First-principles data

BiCa4Te2Br (100) [I4/mmm], 12.5 Å thick film by HSE06 => calculated smallest direct gap 1.969 eV
Pb4SrSe5 (010) [Immm], 12.2 Å thick film by HSEsol => calculated smallest direct gap 1.623 eV